| Compound | Case | Method | Remark | r(N-H) [Å] | r(N-Si) [Å] | Substrate–adsorbate bond distance d(N–Co) [Å] | H···N distance of the donated hydrogen bond [Å] |
|---|---|---|---|---|---|---|---|
| β-Si3N4(0001) surface with 6.0 NH2 and 6.0 NH groups per nm² | surface N atom (bonded to 2 H and Si, and to Co of the adsorbate; donating an H bond to N; level with the adsorbate-free surface's top heavy atom) beside the adsorbed product of the step Co(CO)3(NO) → Co(CO)2(NO)* + CO, θ = 0.67 nm⁻² | r2SCAN+rVV10 | the product may have lower forms | 1.02 | 1.77 | 2.06 | 2.01 |